crystal	case	method	remark	result
bare Ru(0001)	reaction Ru(tmm)(CO)3 → Ru(tmm)(CO)2* + CO* (Ru(tmm)(CO)3 = tricarbonyl(trimethylenemethane)ruthenium) at a full inhibitor layer of butylphosphonic acid (bound by BuPO3H2 → PC4H10O3* + ½ H2; 5.7 per nm²), less one molecule per cell,, 1.57 nm² cell	rev-vdW-DF2//r²SCAN+rVV10	not checked against measurements; from a constrained structure, not a true saddle; the inhibitors move aside, over an unknown barrier; the reference layer relaxed to a lower form	ΔE‡ relative to the separated reactants 3.30 eV; Ea from the adsorbed state 3.66 eV; ΔE‡ shift of the TS level by the inhibitor (inhibited − uninhibited, best site on each) 6.64 eV
amorphous HfO2 with 6.7 OH per nm²	reaction O-H* + Hf(MeCp)2Me(OMe) → O-Hf(MeCp)2Me* + MeOH (Hf(MeCp)2Me(OMe) = methoxo(methyl)bis(methylcyclopentadienyl)hafnium) at a full inhibitor layer of trimethoxy(propyl)silane (bound by Si(nPr)(OMe)3 + H* → SiC5H13O2* + CH4O; 2.5 per nm²), 1.19 nm² cell	HSE06-D3(BJ)//r²SCAN+rVV10	not checked against measurements; a structure isn't fully relaxed; from a constrained structure, not a true saddle; one patch of a glass that a learned potential made	ΔE‡ relative to the separated reactants 3.83 eV; Ea from the adsorbed state 4.68 eV; ΔE‡ shift of the TS level by the inhibitor (inhibited − uninhibited, best site on each) 4.68 eV
a-Si3N4 with 4.3 NH2/nm² and 4.3 NH/nm²	reaction N-H* + Hf(OtBu)4 → N-Hf(OtBu)3* + tBuOH (Hf(OtBu)4 = tetrakis(tert-butoxo)hafnium) at a full inhibitor layer of acetic acid (bound by AcOH + NH2* → C2H3O2* + NH3; 4.3 per nm²), slab cell with a surface area of 1.16 nm²	r²SCAN+rVV10	not checked against measurements; from a constrained structure, not a true saddle; its edge-sharing tetrahedra may be unusually reactive; one patch of a glass that a learned potential made; the slab has a lower form	ΔE‡ relative to the separated reactants 1.56 eV; ΔE‡ shift of the TS level by the inhibitor (inhibited − uninhibited, best site on each) 2.54 eV
pristine C54-TiSi2(001)	reaction HfCpCl3 → HfCl3* + C5H5* (HfCpCl3 = trichloro(cyclopentadienyl)hafnium), slab cell with a surface area of 1.57 nm²	r²SCAN+rVV10	this method missed its lab check on barriers; a higher saddle may lie on the way; other bonds change too; the slab has a lower form	ΔE‡ relative to the separated reactants -2.46 eV
amorphous Si2N2O substrate exposing 1.7 NH2, 3.4 OH and 3.4 NH sites per square nanometer	reaction Hf(NMe2)4 → HfC8H24N4(H)* (in which the surface's O-H bond parts, with what it took from the surface in brackets; Hf(NMe2)4 = tetrakis(dimethylamido)hafnium), slab cell with a surface area of 1.18 nm²	ωB97M-V//r²SCAN+rVV10	r2SCAN+rVV10 missed its lab check on barriers; from a constrained structure, not a true saddle; its edge-sharing tetrahedra may be unusually reactive; one patch of a glass that a learned potential made; the slab has a lower form	ΔE‡ relative to the separated reactants -1.78 eV
Al2O3 in the amorphous state	reaction Al-O + CH3OH → Al-OCH3 + H-O of one molecule with one Al-O bond, for one 2.08 Å Al–O bond chosen for its low-energy transition state, attacked Al coordinated by 5 O, leaving O by 3 Al, Al–O–Al angles 88° and 125° to that bond	rev-vdW-DF2 on r²SCAN+rVV10 geometries	barely checked against measurements; a learned potential made the glass; other bonds change too; probably about 0.2 eV too low, to judge by coupled cluster on molecules; the search is unsure in glasses with a metal; the attacked bond doesn't fully break; a higher saddle may lie on the way	transition-state energy relative to the gas-phase molecule and pristine glass 1.40 eV
organosilicate glass (SiCOH) with CH3/Si = 1 (Si22C22O33H66 model)	reaction Si-O + NH3 → Si-NH2 + H-O of one molecule with one Si-O bond, single typical site: bond length 1.62 Å, Si under attack with 3 O and 1 C neighbors, departing O with 2 Si neighbors and a bond angle of 150°	r²SCAN+rVV10	barely checked against measurements; the glass is a bond-switching model; probably about 0.2 eV too low, to judge by coupled cluster on molecules	transition-state energy relative to the gas-phase molecule and pristine glass 1.46 eV; energy barrier relative to the most stable pre-reaction complex at the bond 1.68 eV
bare Cu(111)	reaction [C4H9O3P]H* + Hf(MeCp)2Me(OMe) → [C4H9O3P]Hf(MeCp)2(OMe)* + CH4 (Hf(MeCp)2Me(OMe) = methoxo(methyl)bis(methylcyclopentadienyl)hafnium) at a full inhibitor layer of butylphosphonic acid (bound by BuPO3H2 → PC4H10O3* + ½ H2; 5.4 per nm²), less one molecule per cell,, 1.48 nm² cell	r²SCAN+rVV10	not checked against measurements; the reference layer relaxed to a lower form	ΔE‡ relative to the separated reactants 1.67 eV; Ea from the adsorbed state 2.28 eV; adsorbed-product state energy with respect to the isolated reactants 0.89 eV; reaction energy including product desorption, relative to the separated reactants 0.45 eV
amorphous SiO2 surface bearing 4.1 OH groups per nm²	reaction O-H* + RuO4 → O-RuO3(OH)* at a full inhibitor layer of octylphosphonic acid (bound by OctPO3H2 + OH* → PC8H18O3* + H2O; 4.1 per nm²), less one molecule per cell,, slab cell with a surface area of 1.45 nm²	HSE06-D3(BJ)//r²SCAN+rVV10	not checked against measurements; an unconfirmed saddle; one patch of a glass that a learned potential made; the reference layer relaxed to a lower form; the slab has a lower form	ΔE‡ relative to the separated reactants 1.07 eV; Ea from the adsorbed state 1.65 eV; ΔE‡ shift of the TS level by the inhibitor (inhibited − uninhibited, best site on each) 0.27 eV
bare W(110) surface	reaction [S]* + Mo(C6H6)2 → [S]Mo(C6H6)* + C6H6 at a full inhibitor layer of butanethiol (bound by BuSH → C4H9* + S* + ½ H2; 2.7 per nm²), slab cell with a surface area of 1.48 nm²	rev-vdW-DF2//r²SCAN+rVV10	not checked against measurements; a structure isn't fully relaxed; an unconfirmed saddle	ΔE‡ relative to the separated reactants 1.79 eV
bare Mo(110)	reaction Hf(NMe2)4 → C8H23HfN4* + H* (by C-H scission; Hf(NMe2)4 = tetrakis(dimethylamido)hafnium) at a full inhibitor layer of acetylacetone (enol) (bound by Hacac → C5H7O2* + ½ H2; 3.3 per nm²), 1.54 nm² cell	r²SCAN+rVV10	not checked against measurements	ΔE‡ relative to the separated reactants 1.58 eV; Ea from the adsorbed state 2.34 eV; ΔE‡ shift of the TS level by the inhibitor (inhibited − uninhibited, best site on each) 4.83 eV
bare (100) face of TiN	reaction MoO2Cl2 → MoO2Cl* + Cl* at a full inhibitor layer of 1,3-dimethylimidazol-2-ylidene (bound by IMe → C5H7N2* + ½ H2; 3.4 per nm²), less one molecule per cell,, slab cell with a surface area of 1.78 nm²	optB88-vdW//r²SCAN+rVV10	not checked against measurements; its electronic state is in doubt	ΔE‡ relative to the separated reactants -3.38 eV; Ea from the adsorbed state 0.98 eV; ΔE‡ shift of the TS level by the inhibitor (inhibited − uninhibited, best site on each) 0.10 eV; adsorbed-product state energy with respect to the isolated reactants -3.63 eV
amorphous SiO2 containing one OH for every six silicon atoms (simulated as Si36O75H6)	reaction Si-O + H2 → Si-H + H-O of one molecule with one Si-O bond, one representative site, d(Si–O) = 1.62 Å, ∠Si–O–Si = 131°, attacked Si bound to 4 O, leaving O to 2 Si	r²SCAN on r²SCAN+rVV10 geometries	barely checked against measurements; the glass is a bond-switching model; probably about 0.2 eV too low, to judge by coupled cluster on molecules	transition-state energy relative to the gas-phase molecule and pristine glass 2.74 eV; energy barrier relative to the most stable pre-reaction complex at the bond 2.21 eV
Si4O5N2 in the amorphous state	reaction Si-O + H2O → Si-OH + H-O of one molecule with one Si-O bond, one bond selected for low ETS, r = 1.65 Å, θ(Si–O–Si) = 91°, nearest neighbors of attacked Si: 2 O and 2 N, of leaving O: 2 Si	r²SCAN+rVV10	barely checked against measurements; a learned potential made the glass; probably about 0.2 eV too low, to judge by coupled cluster on molecules; the highest of 2 saddles	transition-state energy relative to the gas-phase molecule and pristine glass -0.06 eV; energy barrier relative to the most stable pre-reaction complex at the bond 0.26 eV
hydrogenated amorphous silicon carbonitride (SiCN:H) with 39% H (modelled as Si36N22C28H54)	reaction Si-C + H2 → Si-H + H-C of one molecule with one Si-C bond, at one 1.92 Å bond picked as typical, with the attacked Si bonded to 2 N and 2 C, and the leaving C to 4 Si at angles of 98°, 106° and 108° to the bond	rev-vdW-DF2 on r²SCAN+rVV10 geometries	barely checked against measurements; the glass is a bond-switching model; other bonds change too; probably about 0.2 eV too low, to judge by coupled cluster on molecules	transition-state energy relative to the gas-phase molecule and pristine glass 3.42 eV; energy barrier relative to the most stable pre-reaction complex at the bond 3.56 eV
amorphous MoO3 slab with a surface OH density of 4.1 per nm², modeling the native oxide on molybdenum	reaction O-H* + Ru(tmm)(CO)3 → O-Ru(CO)3(tmm·H)* (Ru(tmm)(CO)3 = tricarbonyl(trimethylenemethane)ruthenium) at a full inhibitor layer of (dimethylamino)trimethylsilane (bound by SiMe3(NMe2) + H* → SiC3H9* + C2H7N; 2.7 per nm²), less one molecule per cell,, slab cell with a surface area of 1.46 nm²	optB88-vdW//r²SCAN+rVV10	not checked against measurements; from a constrained structure, not a true saddle; one patch of a glass that a learned potential made	ΔE‡ relative to the separated reactants -0.37 eV; ΔE‡ shift of the TS level by the inhibitor (inhibited − uninhibited, best site on each) -0.37 eV
hydroxylated m-ZrO2(-111) with 4.5 bridging OH/nm²	reaction O-H* + Zr(NMe2)4 → O-Zr(NMe2)3* + HNMe2 (Zr(NMe2)4 = tetrakis(dimethylamido)zirconium) at a full inhibitor layer of acetic acid (bound by AcOH + OH* → C2H3O2* + H2O; 4.5 per nm²), less one molecule per cell,, slab cell with a surface area of 1.33 nm²	r²SCAN+rVV10	not checked against measurements; an unconfirmed saddle	ΔE‡ relative to the separated reactants -1.10 eV; Ea from the adsorbed state 0.03 eV; ΔE‡ shift of the TS level by the inhibitor (inhibited − uninhibited, best site on each) 1.48 eV
amorphous Si52N56H16 (a model of Si-rich SiN:H at 13 at.% H concentration)	reaction Si-Si + HF → Si-F + H-Si of one molecule with one Si-Si bond, lowest identified by screening such bonds	r²SCAN+rVV10	barely checked against measurements; the glass is a bond-switching model; probably about 0.2 eV too low, to judge by coupled cluster on molecules	transition-state energy relative to the gas-phase molecule and pristine glass 0.22 eV